At the GGA-PBE level, L12 PtNi3 in Pm-3m shows a density of states N(E) averaged over approximately E_F ± 0.4 eV of 1.507 states/eV per atom, a degree of spin polarisation around E_F of -56.37 % and a maximum atom-resolved spin moment of 0.726 μB.

At the rSCAN level, GeSi7 in R3 shows a density of states N(E) averaged over approximately E_F ± 0.4 eV of 0.077 states/eV per atom.

At the DFT-LDA level, InAlSn4P2 in P-6m2 shows a density of states N(E) averaged over approximately E_F ± 0.4 eV of 0.429 states/eV per atom.

According to r²SCAN, neutral V_Ge in ordered WSi₁.₅Ge₀.₅ in Amm2 (36-atom cell) has a density of states N(E) averaged over approximately E_F ± 0.4 eV of 0.290 states/eV per atom.

At the GGA-PBEsol level, Ge₂Si₃C₃Sn₂ in R3m shows a density of states N(E) averaged over approximately E_F ± 0.4 eV of 0.105 states/eV per atom.

According to DFT-LDA, the vanadium tantalum carbide VTaC₂ in R-3m has a density of states N(E) averaged over approximately E_F ± 0.4 eV of 0.439 states/eV per atom.

At the GGA-PBE level, B_N in Ti₃CN₂ in P-3m1 (25% B) shows a density of states N(E) averaged over approximately E_F ± 0.4 eV of 0.354 states/eV per atom.

At the GGA-PBEsol level, ordered K₀.₅Na₀.₅ in Pm-3m shows a density of states N(E) averaged over approximately E_F ± 0.4 eV of 0.609 states/eV per atom.

At the GGA-PBE level, P_Ge in germanium-I (1 in 32) shows a density of states N(E) averaged over approximately E_F ± 0.4 eV of 0.125 states/eV per atom.

At the GGA-PBEsol level, Sr2Pt5Cd5 in Amm2 shows a density of states N(E) averaged over approximately E_F ± 0.4 eV of 0.414 states/eV per atom.

According to DFT-LDA, gallium monoarsenide (GaAs) in P-3m1 has a density of states N(E) averaged over approximately E_F ± 0.4 eV of 0.480 states/eV per atom.

According to r²SCAN, the titanium palladium nickel silicide Ti₂PdNiSi₄ in Pm has a density of states N(E) averaged over approximately E_F ± 0.4 eV of 0.365 states/eV per atom.